compound & space group & theory & remark & formation energy [eV/atom] & measured \\
\hline
ordered Hf$_{0.25}$Ti$_{0.75}$Si$_{0.75}$Ge$_{0.25}$ & Pm & GGA-PBE & - & -0.72 & - \\
B2NAs & P3m1 & GGA-PBEsol & doubtful: it includes the strain energy of another functional's geometry & 0.10 & - \\
NbW & Cmme & WC & doubtful: it includes the strain energy of another functional's geometry & -0.05 & - \\
Ge$_{4}$PbSTe$_{4}$ & R3m & r2SCAN meta-GGA & doubtful: it includes the strain energy of another functional's geometry & -0.13 & - \\
N$_{2}$SSeZr & I$\bar{4}$m2 & GGA-PBEsol & - & -0.17 & - \\
C$_{4}$HfTa$_{3}$ & C2/m & r2SCAN meta-GGA & - & -0.87 & - \\
rock salt CSi & Fm$\bar{3}$m & GGA-PBE & - & 0.47 & CSi (phase not stated): formation enthalpy = -65.3 kJ/mol (298 K) \\
Li2ScBiS4 & C2/m & vdW-DF & - & -1.43 & - \\
ordered Mg$_{0.5}$Hg$_{0.5}$La$_{2}$Se$_{4}$ & I$\bar{4}$ & PET-MAD-S 1.6 (machine-learned potential) & - & -1.84 & - \\
Al3B3N4As2 & P3m1 & TPSS & doubtful: it includes the strain energy of another functional's geometry & -0.09 & - \\
NiSi$_{2}$Ti & Pmn2$_{1}$ & GGA-PBE & - & -0.54 & - \\
AlB2P3 & P-6m2 & r2SCAN meta-GGA & doubtful: it includes the strain energy of another functional's geometry & 0.03 & - \\